Computed values

Task: estimate the DFT (PBE) result for AuAg7 (Pmm2) (remark: doubtful: it includes the strain energy of another functional's geometry).
Answer: ΔH<sub>f</sub> 0.01 eV/atom

Q: What does r2SCAN meta-GGA give for vacancy-ordered double perovskite SnK<sub>2</sub>Br<sub>6</sub> (#225)?
A: The ΔH<sub>f</sub> is -1.47 eV/atom.
When SnK2Br6 (phase not stated) is measured, the formation enthalpy is -1218 kJ/mol (298 K).

Task: estimate the MACE-MPA-0 (machine-learned potential) result for Al3Sb2P (Cmc21).
Answer: ΔH<sub>f</sub> -0.30 eV/atom

Q: What does PET-MAD-S 1.6 (machine-learned potential) give for BiTl (#221)?
A: The ΔH<sub>f</sub> is 0.11 eV/atom.

Task: estimate the DFT (PBE) result for Ba2ZrMnO6 (P4/mmm) (remark: not the ground state).
Answer: ΔH<sub>f</sub> -2.73 eV/atom

Task: estimate the PBE+U result for FeAgNaO<sub>2</sub> (#36).
Answer: ΔH<sub>f</sub> -1.12 eV/atom

Task: estimate the PET-OMAD-S (machine-learned potential) result for MoWTe<sub>4</sub> (#187) (remark: doubtful: it includes the strain energy of another functional's geometry).
Answer: ΔH<sub>f</sub> -0.15 eV/atom

Task: estimate the revPBE+D3(BJ) result for Au<sub>2</sub>InSb<sub>3</sub> (#44) (remark: doubtful: it includes the strain energy of another functional's geometry).
Answer: ΔH<sub>f</sub> 0.11 eV/atom

Task: estimate the revTPSS result for Al<sub>2</sub>Ga<sub>3</sub>InSb<sub>6</sub> (#8) (remark: doubtful: it includes the strain energy of another functional's geometry).
Answer: ΔH<sub>f</sub> -0.07 eV/atom

Task: estimate the DFT (PBEsol) result for MoVN<sub>2</sub> (#164).
Answer: ΔH<sub>f</sub> -0.93 eV/atom

Task: estimate the PBE+D3(BJ) result for TiHfCl<sub>8</sub> (#3).
Answer: ΔH<sub>f</sub> -1.82 eV/atom

Q: What does DFT (PBEsol) give for Pb<sub>5</sub>Sn<sub>3</sub>Si<sub>4</sub> (#156)?
A: The ΔH<sub>f</sub> is 0.32 eV/atom.